Computed values

* Pd5AlGe [P4/mmm]: r²SCAN ΔEf -0.60 eV per atom
* In6AlAs7 [R3m]: PET-OMat-S (machine-learned potential) compression modulus 50 GPa
* V2MoRh [Fm-3m]: PET-OMat-S (machine-learned potential) lowest zone-center optical phonon frequency (negative if imaginary) 164.8 cm-1
* Tl2Ga3P3S3 [Pm], on the lattice of Tl2In3P3S3: HSE (remark: without LO-TO splitting) highest Γ-point phonon frequency 366 cm-1
* La2Ru4ZnGe3 [P-4m2]: MS1 (remark: doubtful: it includes the strain energy of another functional's geometry) ΔEf -0.52 eV per atom
* HgZn3TeSe3 [Pm]: Stillinger-Weber (force field) (remark: without LO-TO splitting) highest Γ-point phonon frequency 320 cm-1
* ScAg5 [F-43m]: SevenNet-0 (machine-learned potential) ΔEf -0.10 eV per atom
* Cd4HgZnTe6 [P3m1]: r²SCAN volume per atom 34.2 Å3/atom